Simulation summary

Within B3LYP-D4/C-PCM with no outer waters, the aqueous species Au(C10H13N2O8)(OH)⁻ (distorted square pyramidal, singlet, ligand bound by 2 amine N and 2 carboxyl O, protonated at carboxyl O; ligand, in any protonation state: ethylenediaminetetraacetate) is found to have a bond length r(O-H) at the H bearing the most positive charge of 0.972 Å, a zero point energy E_ZP of 690.5 kJ mol⁻¹ and a coordination number of Au of 5.

Within PBEsol on r2SCAN geometries, substitutional yttrium on an titanium site in a-Ti35Al15N50 (mean across local environments, one per site) (remark: not checked against measurements; a learned potential made the glass; other atoms move most in some hops; some hops end in hardly any well; only 2 sites gave a value; sites were chosen for an easy hop of the host's atom) is found to have a migration barrier into a neighboring Ti vacancy of 0.38 eV.